Calculated properties

[PBE] HfMo (Cmmm), (010) surface, 7.4 Å film: avg. NN distance r_NN = 2.758 Å, extent of the slab's atomic coordinates along the surface normal = 5.170 Å, shortest interatomic distance = 2.697 Å
[r2SCAN] aluminum arsenide (AlAs), (110) thin film, thickness ~14 Å, Sb replacing the outermost As atoms: avg. NN distance r_NN = 2.462 Å, thickness between the outermost atoms = 13.05 Å, distance from a substituted site to the nearest host atom in the film = 2.573 Å